{"compound": "hydroxylated monoclinic HfO2(-111), with 2.3 terminal OH and 2.3 bridging OH per nm²", "system": "band of the bend of OH bonded to two Hf (the higher in wavenumber of 2 such; 3 modes per cell) at the reacting site before the step O-H* + TiCl4 → O-TiCl3* + HCl, 1.3 nm² cell", "method": "DFT-PBEsol", "remark": "not checked against measurements; rough, from few k-points", "infrared intensity per cell, sum of the two in-plane polarizations [km/mol]": 310}